DFT results

| formula | case | functional | remark | result |
|---|---|---|---|---|
| the aqueous oxidation of the Ge-Si bond of Ge(OH)-Si at a corner of a ten-atom cage cut from silicon and capped with H, as on a (111) face, with Si elsewhere (a cluster model of SiGe) by peracetic acid | 3 further explicit waters, etchant at 1 mol/L, multistep oxidation | ωB97M-V/SMD//B3LYP-D4 | this method missed its lab check | electronic energy of the pre-reaction complex with respect to the separated reactants -42.6 kJ/mol; electronic energy change from the separated reactants to the first transition state (forming the Si-O bond) 14.7 kJ/mol; ΔE_INT with the bond unbroken vs. separated reactants -8.0 kJ/mol; electronic energy of the second transition state relative to the separated reactants (Ge-O forms, Ge-Si breaks and O-O breaks) 16.5 kJ/mol; electronic energy of the post-reactive complex measured from the reactants at infinite separation -476.7 kJ/mol |
| breaking of the Mo-O bond in a cluster model of MoO3, MoO2(OH)-OMoO2OH, on reaction with HF2⁻ in the aqueous phase | 1 supplementary explicit water, [etchant] 1 mol/L, the new group coordinating to the metal as the first step | ωB97M-V/SMD//B3LYP-D4 | this method missed its lab check; includes the metal's uptake of water; the metal may hold too few waters; with so few waters the separated reactants lie too high, so the etchant seems too reactive; forms with a further bridge, which can be much lower, were left out | electronic energy of the pre-reaction complex with respect to the separated reactants -73.6 kJ/mol; electronic energy ΔE of transition state 1 (hydrogen transfer and Mo–F bond formation) referenced to the free reactants -63.8 kJ/mol; ΔE_elec of Int1 (incoming non-aqua ligand coordinated to the metal, bond not yet cleaved) relative to infinitely separated reactants -112.0 kJ/mol; second-TS electronic energy referenced to the separated reactants, Mo-F forms and H transfer -91.1 kJ/mol; electronic energy ΔE of intermediate 2 measured from the isolated reactants, with the bond retained and a new non-aqua ligand on the metal -125.2 kJ/mol; relative electronic energy of TS3 (Mo–O scission with H transfer, separated reactants = 0) -82.8 kJ/mol |
| oxidation of SiF3-SiH3 (a cluster analogue of silicon) at its Si-Si linkage by H2O2 plus HF in aqueous media | stepwise oxidation mechanism, with 3 additional explicit waters, etchant as a preformed complex at 1 M | ωB97M-V/SMD//B3LYP-D4 | this method missed its lab check | electronic energy of the pre-reaction complex with respect to the separated reactants -22.5 kJ/mol; ΔE_elec of TS1 (Si–O formation, 2 H transfers) vs. separated reactants -9.5 kJ/mol; electronic energy of the intermediate adduct with respect to the isolated reactants -19.9 kJ/mol; electronic energy of the second transition state relative to the separated reactants (2 Si-O bonds form, Si-Si breaks, O-O breaks and H transfer) 14.4 kJ/mol; electronic energy of the post-reactive complex measured from the reactants at infinite separation -618.2 kJ/mol |
| the aqueous cleavage of the Si-N bond of Si(OSi(OH)3)(OH)2-NHSiH3 (a cluster model of nitride with silica on it) by water (helped by NH3) | 3 further explicit waters, etchant at 1 mol/L, associative path | ωB97M-V/SMD//B3LYP-D4 | this method missed its lab check | electronic energy of the pre-reaction complex with respect to the separated reactants -71.4 kJ/mol; electronic energy ΔE of transition state 1 (hydrogen transfer and Si–O bond formation) referenced to the free reactants -28.1 kJ/mol; electronic energy of the first intermediate (adduct) relative to the separated reactants -60.7 kJ/mol; electronic energy of the hydrogen-transfer transition state (TS2) referenced to the infinitely separated reactants -28.7 kJ/mol; electronic energy of the second intermediate (adduct) relative to the isolated reactants -63.4 kJ/mol; electronic energy of the silicon–nitrogen bond cleavage transition state (TS3) referenced to the infinitely separated reactants -60.1 kJ/mol |
| aqueous-phase reaction in which the HO2⁻ anion oxidizes the Si-H bond of a SiH(SiH3)(OH)-H cluster used to model silicon | stepwise oxidation mechanism, 3 additional explicit waters, etchant concentration 1 mol/L | ωB97M-V/SMD//B3LYP-D4 | this method missed its lab check | electronic energy of the pre-reaction complex with respect to the separated reactants -64.7 kJ/mol; electronic energy change from the separated reactants to the first transition state (forming the Si-O bond) -44.8 kJ/mol; electronic energy of the intermediate adduct with respect to the isolated reactants -63.5 kJ/mol; electronic energy of the post-reactive complex measured from the reactants at infinite separation -513.1 kJ/mol |
| Br2 oxidation of the Si–H bond in Si(OSiH3)3-H in water (cluster model of native oxide on Si) | single-step oxidation in 1 M etchant, 3 extra water molecules treated explicitly | ωB97M-V/SMD//B3LYP-D4 | this method missed its lab check | electronic energy of the pre-reaction complex with respect to the separated reactants -28.6 kJ/mol; electronic energy of the transition state relative to the separated reactants (Si-O forms, H-Br forms, Si-H breaks and Br-Br breaks) 0.7 kJ/mol; electronic energy of the post-reactive complex measured from the reactants at infinite separation -311.7 kJ/mol |
| Si–Si cleavage step in silicon wet etching by aqueous OH⁻ with N(CH3)4⁺ (cluster model SiH(SiH3)F-SiH3) | associative reaction path, 1 M etchant as a preformed complex, 3 added explicit waters | ωB97M-V/SMD//B3LYP-D4 | this method missed its lab check | electronic energy of the pre-reaction complex with respect to the separated reactants -21.1 kJ/mol; electronic energy of the intermediate adduct with respect to the isolated reactants -92.4 kJ/mol; ZPE-uncorrected electronic energy of TS2 relative to separated reactants, Si-Si breaking plus H transfer -58.9 kJ/mol; electronic energy of the post-reactive complex measured from the reactants at infinite separation -176.0 kJ/mol |
| hydrolysis of the B-O bond in B(OH)2-OSi(OH)3 (a borosilicate glass cluster model) by water in aqueous solution | 6 additional explicit water molecules, pure water, associative mechanism | ωB97M-V/SMD//B3LYP-D4 | this method missed its lab check | electronic energy of the pre-reaction complex with respect to the separated reactants -63.0 kJ/mol; electronic energy change from the separated reactants to the first transition state (forming the B-O bond) -33.0 kJ/mol; electronic energy of the first intermediate (adduct) relative to the separated reactants -42.9 kJ/mol; electronic energy of the hydrogen-transfer transition state (TS2) referenced to the infinitely separated reactants -41.4 kJ/mol; electronic energy of the second intermediate (adduct) relative to the isolated reactants -40.7 kJ/mol; TS3 electronic energy (H transfer, vs. free reactants) -20.4 kJ/mol |
| aqueous Si-N scission with the HF/H3O⁺ pair as the etchant (Si(OH)3-N(CH3)SiH3 cluster for SiCN) | associative reaction path, 1 M etchant as a preformed complex, 3 added explicit waters | ωB97M-V/SMD//B3LYP-D4 | this method missed its lab check | electronic energy of the pre-reaction complex with respect to the separated reactants -70.9 kJ/mol; electronic energy ΔE of transition state 1 (hydrogen transfer and Si–F bond formation) referenced to the free reactants -55.3 kJ/mol; electronic energy of the intermediate adduct with respect to the isolated reactants -119.3 kJ/mol; electronic energy ΔE of the second TS (rupture of the Si–N bond) measured from the separated reactants -89.4 kJ/mol; electronic energy of the post-reactive complex measured from the reactants at infinite separation -155.7 kJ/mol |
| Si–O bond-breaking reaction of HF with the zirconium silicate cluster SiF3-OZr(OH)3 in water | explicit solvation by 3 further H2O, 1 mol dm⁻³ etchant, by an associative mechanism | ωB97M-V/SMD//B3LYP-D4 | this method missed its lab check; includes the metal's uptake of water; the metal may hold too few waters; forms with a further bridge, which can be much lower, were left out | electronic energy of the pre-reaction complex with respect to the separated reactants -119.0 kJ/mol; electronic energy change from the separated reactants to the first transition state (forming the Si-F bond) -104.8 kJ/mol; electronic energy of the first intermediate (adduct) relative to the separated reactants -133.0 kJ/mol; ΔE(TS2, 2 H transfers) relative to separated reactants -84.9 kJ/mol; electronic energy of the second intermediate (adduct) relative to the isolated reactants -119.7 kJ/mol; E_el(TS3, Si–O forming) − E_el(separated reactants) -101.5 kJ/mol |
| Si–O bond cleavage in Si(OH)3-OH by H2O in the aqueous phase | 2 additional explicit water molecules, pure water, associative mechanism | ωB97M-V/SMD//B3LYP-D4 | this method missed its lab check | electronic energy of the pre-reaction complex with respect to the separated reactants -44.0 kJ/mol; ΔE_elec of TS1 (Si–O formation, 2 H transfers) vs. separated reactants 34.7 kJ/mol; electronic energy of the intermediate adduct with respect to the isolated reactants 33.0 kJ/mol; ΔE‡_elec (separated reactants → TS2, Si–O bond rupture, 2 × H transfer) 35.3 kJ/mol; electronic energy of the post-reactive complex measured from the reactants at infinite separation -44.2 kJ/mol |
| aqueous HF plus H3O⁺ etching step breaking the Si-O bond of Si(C2H5)(CH3)2-OSiH3 (silylated oxide or low-k film cluster model) | direct reaction with 1 M pre-associated etchant without forming an adduct, 3 extra explicit solvent waters | ωB97M-V/SMD//B3LYP-D4 | this method missed its lab check | electronic energy of the pre-reaction complex with respect to the separated reactants -39.7 kJ/mol; electronic energy of the transition state relative to the separated reactants, Si-F forms, Si-O breaks and 3 H transfers 19.1 kJ/mol; electronic energy of the post-reactive complex measured from the reactants at infinite separation -54.8 kJ/mol |
| NH3-assisted hydrolysis of the Si–Si bond in the silicon cluster model Si(SiH3)2F-SiH3 in aqueous solution | explicit solvation by 3 further H2O, 1 mol dm⁻³ etchant, by an associative mechanism | ωB97M-V/SMD//B3LYP-D4 | this method missed its lab check | electronic energy of the pre-reaction complex with respect to the separated reactants -43.2 kJ/mol; electronic energy ΔE of transition state 1 (hydrogen transfer and Si–O bond formation) referenced to the free reactants -27.9 kJ/mol; electronic energy of the first intermediate (adduct) relative to the separated reactants -51.3 kJ/mol; electronic energy of the second transition state (Si–Si bond breaking) with respect to the isolated reactants -21.2 kJ/mol; electronic energy of IM2 (bond cleaved, new group attached to the centre) with respect to the isolated reactants -20.8 kJ/mol; TS3 electronic energy (H transfer, vs. free reactants) -6.5 kJ/mol |
| Si–O bond cleavage in Si(OSiH3)(OH)2-OSiH3 (a cluster model of SiO2) by H3PO4 in aqueous solution | explicit solvation by 4 further H2O, 1 mol dm⁻³ etchant, by an associative mechanism | ωB97M-V/SMD//B3LYP-D4 | this method missed its lab check | electronic energy of the pre-reaction complex with respect to the separated reactants -53.1 kJ/mol; electronic energy change from the separated reactants to the first transition state (forming the Si-O bond) -19.2 kJ/mol; electronic energy of the first intermediate (adduct) relative to the separated reactants -22.5 kJ/mol; electronic energy of the hydrogen-transfer transition state (TS2) referenced to the infinitely separated reactants -8.1 kJ/mol; electronic energy of the second intermediate (adduct) relative to the isolated reactants -9.8 kJ/mol; electronic energy of the silicon–oxygen bond cleavage transition state (TS3) referenced to the infinitely separated reactants -7.1 kJ/mol |
| aqueous HF cleaving the Si-O bond of Si(C(CH3)3)(OH)2-OSiH3 (low-k film or silane monolayer, cluster model) | explicit solvation by 3 further H2O, 1 mol dm⁻³ etchant, by an associative mechanism | ωB97M-V/SMD//B3LYP-D4 | this method missed its lab check | electronic energy of the pre-reaction complex with respect to the separated reactants -36.0 kJ/mol; electronic energy ΔE of transition state 1 (hydrogen transfer and Si–F bond formation) referenced to the free reactants 11.5 kJ/mol; electronic energy of the first intermediate (adduct) relative to the separated reactants -1.6 kJ/mol; electronic energy of the hydrogen-transfer transition state (TS2) referenced to the infinitely separated reactants -0.8 kJ/mol; electronic energy of the second intermediate (adduct) relative to the isolated reactants -10.5 kJ/mol; electronic energy of the silicon–oxygen bond cleavage transition state (TS3) referenced to the infinitely separated reactants -9.0 kJ/mol |